DFT results

formula; space group; method; remark; mixing enthalpy with respect to C2/m Y2Se3 and C2/m Y2S3 [meV per atom]
Y2Se2S; P-1; DFT (LDA); doubtful: it includes the strain energy of another functional's geometry; -1.693